DFT results

r²SCAN ΔSCF on r²SCAN+rVV10 geometries run on bare amorphous InGaZnO4, surface Ga atom (bonded to H and 3 O; 1.9 Å below the adsorbate-free surface's top heavy atom) beside reacted SiH(NMe2)3 (split into C6H18N3Si (on O and Zn) and H (on Ga)), coverage 0.86 per nm² (remark: its lab check passed, but had no case like this; one small patch, and a learned potential made the glass; its calibration, in a metal, may not carry over; other products may be lower) finished: Ga 2p3/2 core-level binding energy (CLBE, from the surface's pre-adsorption vacuum level, aligned to one measured peak) = 1122.87 eV